- Ge monovacancy near the interface between HfO₂ and Ge(001), site coordinated to 4 Ge in the Ge layer, 3.2 Å below its upper (001) interface with HfO₂ (interface 1): HSE06 (remark: one site in one model) net spin moment, q = -1 1 μB, closest Ge–Ge distance across the vacancy at charge -1 3.35 Å, largest atomic Hirshfeld spin population, on Ge, charge state -1 0.21 μB
- V_Al near the Al₂O₃/Al₀.₂₅Ga₀.₇₅N(0001) interface, in Al₀.₂₅Ga₀.₇₅N, 6.0 Å from interface 1 (Al₀.₂₅Ga₀.₇₅N (0001), Ga face, against Al₂O₃), 4 N neighbours: HSE06 (remark: one site in one model) net spin moment, q = -1 2 μB, closest N–N distance across the vacancy at charge -1 3.41 Å, largest atomic Hirshfeld spin population, on N, charge state -1 0.74 μB
- an In vacancy near the interface of HfO2 on In-terminated InAs(001), 6.7 Å into the InAs from interface 2, the lower cation-terminated (001) face of InAs against HfO2, at a site bonded to 4 As: HSE06 (remark: one site in one model) net spin moment, q = -3 0.00 μB, closest As–As distance across the vacancy at charge -3 3.56 Å
- free-standing graphene with a single C vacancy whose 3 rim atoms are replaced by N, 71 sheet atoms per periodic cell: rev-vdW-DF2 on r2SCAN+rVV10 geometries net magnetic moment 0.72 μB
- single O vacancy in the near-interface region of an amorphous SiO₂/(2̄01)-oriented β-Ga₂O₃ structure, 1.0 Å from interface 1 on the β-Ga₂O₃ side, 3-fold Ga-coordinated site: HSE06 (remark: one site in one model) net spin moment, q = +2 0.00 μB, closest Ga–Ga distance across the vacancy at charge +2 3.45 Å
- V_O near the HfO₂/GaN(0001) interface, amorphous HfO₂ on GaN(0001̄) (N face), interface no. 2, 1.5 Å from the interface into the HfO₂, site with 3 Hf nearest neighbours: HSE06 (remark: one site in one model) net spin moment, q = -1 1 μB, closest Hf–Hf distance across the vacancy at charge -1 2.97 Å, largest atomic Hirshfeld spin population, on Hf, charge state -1 0.46 μB
- near-interface Ge dangling bond backed by three Ge, SiO₂ on Ge(001), 1.0 Å on the germanium side of interface no. 2: HSE06 (remark: one site in one model) net spin moment, q = +1 0.00 μB, shortest bond length of the Ge atom, to Ge, charge state +1 2.407 Å, IAO charge of the Ge atom, charge state +1 0.25 e
- Si dangling bond (backed by three Si) with added H near the interface of HfO2/SiO2 on Si(001), depth 0.6 Å in the Si, upper (001) face against SiO₂, interface 1: HSE06 (remark: one site in one model) net spin moment, q = 0 0.00 μB